First-principles data

Within PBEsol, triclinic copper tungstate in #2 is found to have an elastic constant C33 of 185 GPa, an elastic constant C44 of 72.1 GPa and an elastic constant C66 of 72.9 GPa.